* ordered BaSi$_{0.25}$Ge$_{0.75}$O$_{3}$ (space group No. 1): rigid-ion Morse (force field) G$_{Hill}$ 17.88 GPa, modulus of elasticity (Hill average) 45.80 GPa, ω$_{max}$(Γ) of the simulation cell 952.3 1/cm, excess enthalpy over a mechanical mixture of P212121 BaSiO$_{3}$ and P212121 BaGeO$_{3}$ 1.600 meV per atom, Voigt-Reuss-Hill Poisson ratio ν$_{VRH}$ 0.281, polycrystalline longitudinal elastic wave velocity v$_{l}$ 3.523 km s⁻¹
* L12 ZrRh$_{3}$: PET-OMAD-S (machine-learned potential) G$_{Hill}$ 103.9 GPa, modulus of elasticity (Hill average) 268.0 GPa, elastic modulus C$_{11}$ 305.8 GPa, elastic modulus C$_{12}$ 165.6 GPa, elastic modulus C$_{44}$ 135.2 GPa, Voigt-Reuss-Hill Poisson ratio ν$_{VRH}$ 0.290
* ordered Mg$_{0.2}$Hg$_{0.8}$S$_{0.6}$Te$_{0.4}$ (space group No. 119): PET-OMat-S (machine-learned potential) G$_{Hill}$ 13.85 GPa, modulus of elasticity (Hill average) 37.47 GPa, elastic modulus C$_{11}$ 68.93 GPa, elastic modulus C$_{12}$ 22.67 GPa, elastic modulus C$_{13}$ 36.71 GPa, elastic modulus C$_{33}$ 50.48 GPa
* Sr$_{3}$PbTe$_{4}$ (space group No. 123): SevenNet-0 (machine-learned potential) G$_{Hill}$ 15.54 GPa, modulus of elasticity (Hill average) 39.92 GPa, elastic modulus C$_{11}$ 52.30 GPa, elastic modulus C$_{12}$ 30.26 GPa, elastic modulus C$_{13}$ 11.96 GPa, elastic modulus C$_{33}$ 64.67 GPa
* Sc$_{2}$HfIr$_{2}$ (space group No. 164): PET-MAD-S 1.6 (machine-learned potential) G$_{Hill}$ 46.00 GPa, modulus of elasticity (Hill average) 123.2 GPa, elastic modulus C$_{11}$ 200.6 GPa, elastic modulus C$_{12}$ 98.95 GPa, elastic modulus C$_{13}$ 100.7 GPa, elastic modulus C$_{33}$ 157.3 GPa
* BaBe$_{2}$P$_{2}$ (space group No. 139): DFT-PBEsol G$_{Hill}$ 51.37 GPa, modulus of elasticity (Hill average) 124.5 GPa, elastic modulus C$_{11}$ 162.7 GPa, elastic modulus C$_{12}$ 18.36 GPa, elastic modulus C$_{13}$ 41.66 GPa, elastic modulus C$_{33}$ 120.8 GPa
* ordered Hg$_{0.2}$Cd$_{0.8}$Se (space group No. 160): PET-MAD-S 1.6 (machine-learned potential) G$_{Hill}$ 14.57 GPa, modulus of elasticity (Hill average) 39.67 GPa, elastic modulus C$_{11}$ 71.51 GPa, elastic modulus C$_{12}$ 37.77 GPa, elastic modulus C$_{13}$ 33.61 GPa, elastic modulus C$_{33}$ 76.24 GPa
* ordered YTe$_{0.5}$S$_{0.5}$ (space group No. 160): PET-MAD-S 1.6 (machine-learned potential) G$_{Hill}$ 44.46 GPa, modulus of elasticity (Hill average) 110.8 GPa, elastic modulus C$_{11}$ 119.2 GPa, elastic modulus C$_{12}$ 36.56 GPa, elastic modulus C$_{13}$ 54.43 GPa, elastic modulus C$_{33}$ 128.1 GPa
* Lu$_{2}$C$_{3}$N$_{6}$ (space group No. 12): DFT-PBEsol G$_{Hill}$ 51.41 GPa, modulus of elasticity (Hill average) 134.4 GPa, Voigt-Reuss-Hill Poisson ratio ν$_{VRH}$ 0.308, polycrystalline longitudinal elastic wave velocity v$_{l}$ 5.553 km s⁻¹, polycrystalline transverse sound velocity 2.927 km s⁻¹
* ordered Mg$_{0.25}$Hg$_{0.75}$S (space group No. 215): PET-OMAD-S (machine-learned potential) G$_{Hill}$ 15.63 GPa, modulus of elasticity (Hill average) 43.01 GPa, elastic modulus C$_{11}$ 68.80 GPa, elastic modulus C$_{12}$ 52.29 GPa, elastic modulus C$_{44}$ 23.92 GPa, Voigt-Reuss-Hill Poisson ratio ν$_{VRH}$ 0.376
* PtPd$_{2}$Cd (space group No. 123): PET-MAD-S 1.6 (machine-learned potential) G$_{Hill}$ 39.05 GPa, modulus of elasticity (Hill average) 108.1 GPa, elastic modulus C$_{11}$ 178.6 GPa, elastic modulus C$_{12}$ 139.6 GPa, elastic modulus C$_{13}$ 144.8 GPa, elastic modulus C$_{33}$ 186.2 GPa
* FrMgI$_{3}$ (space group No. 194): PET-MAD-S 1.6+D3(BJ) (machine-learned potential) G$_{Hill}$ 6.98 GPa, modulus of elasticity (Hill average) 17.97 GPa, elastic modulus C$_{11}$ 27.70 GPa, elastic modulus C$_{12}$ 8.84 GPa, elastic modulus C$_{13}$ 4.47 GPa, elastic modulus C$_{33}$ 35.69 GPa
* Sc$_{3}$H$_{2}$FBr$_{3}$I$_{3}$ (space group No. 8): SevenNet-l3i5+D3(BJ) (machine-learned potential) G$_{Hill}$ 11.05 GPa, modulus of elasticity (Hill average) 29.30 GPa, ω$_{max}$(Γ) of the simulation cell 970.1 1/cm, excess enthalpy over a mechanical mixture of R3m ScHBrI and R3m ScFBrI -23.38 meV per atom, Voigt-Reuss-Hill Poisson ratio ν$_{VRH}$ 0.326
* RbRhO$_{2}$ (space group No. 166): DFT (LDA) G$_{Hill}$ 81.82 GPa, modulus of elasticity (Hill average) 207.0 GPa, elastic modulus C$_{11}$ 304.5 GPa, elastic modulus C$_{12}$ 87.78 GPa, elastic modulus C$_{13}$ 85.01 GPa
* Bi$_{2}$TeO$_{6}$ (space group No. 68): MACE-MPA-0 (machine-learned potential) G$_{Hill}$ 33.96 GPa, modulus of elasticity (Hill average) 92.96 GPa, Voigt-Reuss-Hill Poisson ratio ν$_{VRH}$ 0.369, polycrystalline longitudinal elastic wave velocity v$_{l}$ 4.539 km s⁻¹, polycrystalline transverse sound velocity 2.070 km s⁻¹, Debye temperature from elastic constants 282.1 K
* Cu$_{2}$HgCl$_{3}$I (space group No. 1): PET-OMAD-S (machine-learned potential) G$_{Hill}$ 7.08 GPa, modulus of elasticity (Hill average) 19.09 GPa, ω$_{max}$(Γ) of the simulation cell 249.8 1/cm, Voigt-Reuss-Hill Poisson ratio ν$_{VRH}$ 0.349, polycrystalline longitudinal elastic wave velocity v$_{l}$ 2.425 km s⁻¹, polycrystalline transverse sound velocity 1.167 km s⁻¹
* cubic calcium difluoride: PET-OMAD-S (machine-learned potential) G$_{Hill}$ 43.43 GPa, modulus of elasticity (Hill average) 110.9 GPa, elastic modulus C$_{11}$ 164.7 GPa, elastic modulus C$_{12}$ 41.74 GPa, elastic modulus C$_{44}$ 34.31 GPa, Voigt-Reuss-Hill Poisson ratio ν$_{VRH}$ 0.277; vs expt.: shear modulus = 42.5 GPa (fluorite), Young's modulus = 108 GPa (polycrystal), C11 = 164.2 GPa (298 K, adiabatic), C12 = 43.98 GPa (single crystal, 298 K), C44 = 33.8 GPa (cubic, single crystal, 298 K), Poisson's ratio = 0.28 (fluorite)
* Dy$_{4}$Ni$_{4}$BiSb$_{3}$ (space group No. 215): PET-OMat-S (machine-learned potential) G$_{Hill}$ 59.08 GPa, modulus of elasticity (Hill average) 145.5 GPa, elastic modulus C$_{11}$ 187.5 GPa, elastic modulus C$_{12}$ 41.89 GPa, elastic modulus C$_{44}$ 51.35 GPa, Voigt-Reuss-Hill Poisson ratio ν$_{VRH}$ 0.232
* NiZnSn$_{2}$O$_{6}$ (space group No. 146): SevenNet-l3i5 (machine-learned potential) G$_{Hill}$ 50.99 GPa, modulus of elasticity (Hill average) 137.2 GPa, elastic modulus C$_{11}$ 258.9 GPa, elastic modulus C$_{12}$ 134.9 GPa, elastic modulus C$_{13}$ 91.66 GPa, elastic modulus C$_{33}$ 200.7 GPa
* Ba4BiTeSBr (space group I-4m2): MACE-MPA-0 (machine-learned potential) G$_{Hill}$ 16.67 GPa, modulus of elasticity (Hill average) 41.62 GPa, elastic modulus C$_{11}$ 65.18 GPa, elastic modulus C$_{12}$ 11.47 GPa, elastic modulus C$_{13}$ 9.71 GPa, elastic modulus C$_{33}$ 56.74 GPa
* CsKPdGe2 (space group P-6m2): rev-vdW-DF2 G$_{Hill}$ 6.95 GPa, modulus of elasticity (Hill average) 18.36 GPa, Voigt-Reuss-Hill Poisson ratio ν$_{VRH}$ 0.321
* Sc$_{3}$BiSe$_{4}$Cl$_{4}$ (space group No. 8): rVV10 G$_{Hill}$ 14.05 GPa, modulus of elasticity (Hill average) 35.87 GPa, ω$_{max}$(Γ) of the simulation cell 296.8 1/cm, excess enthalpy over a mechanical mixture of P63mc BiSeCl and P63mc ScSeCl 5.624 meV per atom, Voigt-Reuss-Hill Poisson ratio ν$_{VRH}$ 0.276, hole effective mass (harmonic mean over directions) 2.241 mₑ
* Hf$_{2}$Pt$_{2}$AlSb (space group No. 122): PET-OMAD-S (machine-learned potential) G$_{Hill}$ 67.90 GPa, modulus of elasticity (Hill average) 176.2 GPa, elastic modulus C$_{11}$ 223.9 GPa, elastic modulus C$_{12}$ 109.1 GPa, elastic modulus C$_{13}$ 105.3 GPa, elastic modulus C$_{33}$ 220.4 GPa
* Mg$_{2}$SnPbS$_{2}$Se$_{2}$ (space group No. 8): PET-OMAD-S+D3(BJ) (machine-learned potential) G$_{Hill}$ 31.70 GPa, modulus of elasticity (Hill average) 81.54 GPa, ω$_{max}$(Γ) of the simulation cell 265.4 1/cm, excess enthalpy over a mechanical mixture of C2/m MgPbSSe and C2/m MgSnSSe -0.316 meV per atom, Voigt-Reuss-Hill Poisson ratio ν$_{VRH}$ 0.286, polycrystalline longitudinal elastic wave velocity v$_{l}$ 4.290 km s⁻¹
* RbMg$_{4}$PAs$_{2}$ (space group No. 123): PET-MAD-S 1.6+D3(BJ) (machine-learned potential) G$_{Hill}$ 21.36 GPa, modulus of elasticity (Hill average) 52.39 GPa, elastic modulus C$_{11}$ 91.44 GPa, elastic modulus C$_{12}$ 15.41 GPa, elastic modulus C$_{13}$ 10.01 GPa, elastic modulus C$_{33}$ 47.98 GPa
* C3A (Ca$_{3}$Al$_{2}$O$_{6}$) (space group No. 139): rigid-ion Morse (force field) G$_{Hill}$ 45.83 GPa, modulus of elasticity (Hill average) 124.8 GPa, elastic modulus C$_{11}$ 197.1 GPa, elastic modulus C$_{12}$ 190.0 GPa, elastic modulus C$_{13}$ 80.42 GPa, elastic modulus C$_{33}$ 264.6 GPa; vs expt.: Ca3Al2O6 (Pa-3): Young's modulus = 145 GPa
* Fe$_{6}$SnPb$_{5}$ (space group No. 44): SevenNet-l3i5 (machine-learned potential) G$_{Hill}$ 33.80 GPa, modulus of elasticity (Hill average) 89.60 GPa, ω$_{max}$(Γ) of the simulation cell 208.5 1/cm, excess enthalpy over a mechanical mixture of P6/mmm FeSn and P6/mmm FePb -10.22 meV per atom, Voigt-Reuss-Hill Poisson ratio ν$_{VRH}$ 0.325, polycrystalline longitudinal elastic wave velocity v$_{l}$ 3.547 km s⁻¹
* KLiIn2Se4 (space group I-4): DFT-PBEsol G$_{Hill}$ 6.34 GPa, modulus of elasticity (Hill average) 17.26 GPa, elastic modulus C$_{11}$ 52.43 GPa, elastic modulus C$_{12}$ 23.48 GPa, elastic modulus C$_{13}$ 19.91 GPa
* ordered MgSn$_{0.5}$Si$_{0.5}$P$_{2}$ (space group No. 82): PET-OMat-S (machine-learned potential) G$_{Hill}$ 31.84 GPa, modulus of elasticity (Hill average) 81.77 GPa, elastic modulus C$_{11}$ 95.61 GPa, elastic modulus C$_{12}$ 46.86 GPa, elastic modulus C$_{13}$ 50.17 GPa, elastic modulus C$_{33}$ 82.78 GPa
* RuAl$_{7}$ (space group No. 69): PET-OMat-S (machine-learned potential) G$_{Hill}$ 54.44 GPa, modulus of elasticity (Hill average) 139.7 GPa, Voigt-Reuss-Hill Poisson ratio ν$_{VRH}$ 0.283, polycrystalline longitudinal elastic wave velocity v$_{l}$ 6.784 km s⁻¹, polycrystalline transverse sound velocity 3.730 km s⁻¹, Debye temperature from elastic constants 497.7 K
* Al$_{2}$BP$_{2}$As (space group No. 119): PET-OMat-S (machine-learned potential) G$_{Hill}$ 52.56 GPa, modulus of elasticity (Hill average) 132.6 GPa, elastic modulus C$_{11}$ 166.1 GPa, elastic modulus C$_{12}$ 36.40 GPa, elastic modulus C$_{13}$ 65.61 GPa, elastic modulus C$_{33}$ 172.0 GPa
* KPdO$_{6}$Br (space group No. 149): SevenNet-0+D3(BJ) (machine-learned potential) G$_{Hill}$ 23.06 GPa, modulus of elasticity (Hill average) 59.88 GPa, elastic modulus C$_{11}$ 133.5 GPa, elastic modulus C$_{12}$ 73.18 GPa, elastic modulus C$_{13}$ 18.79 GPa, elastic modulus C$_{33}$ 46.28 GPa